Task: estimate the r2SCAN+rVV10 result for cleavage along the (11-20) plane of carbon (space group P6_3/mmc) (graphitic structure, cut between atomic planes 1.23 Å apart).
Answer: areal density of broken bonds 14.1 per nm² and longitudinal modulus along the plane normal 1111 GPa

Task: estimate the r²SCAN result for cleavage along the (101) plane of titanium aluminide (space group P4/mmm) (L10 structure, cut between atomic planes 1.42 Å apart, with Ti and Al outermost on both sides).
Answer: areal density of broken bonds 53.1 per nm² and longitudinal modulus along the plane normal 261 GPa

Task: estimate the r²SCAN result for cleavage on the (0001) plane of MoSi2 (space group P6222) (C40 structure, cut between atomic planes 2.19 Å apart, with Mo and Si outermost on both sides) (remark: treated as a metal, though r2SCAN gives it a small gap).
Answer: areal density of broken bonds 33.0 per nm² and longitudinal modulus along the plane normal 448 GPa

Task: estimate the r²SCAN result for cleavage on the (01-12) plane of Pd2Al3 (space group P-3m1) (D513 structure, cut between atomic planes 1.93 Å apart, with Pd and Al outermost on both sides) (remark: the indices depend on the axes' setting, which may be turned 180° about c from the usual one).
Answer: areal density of broken bonds 42.5 per nm² and longitudinal modulus along the plane normal 260 GPa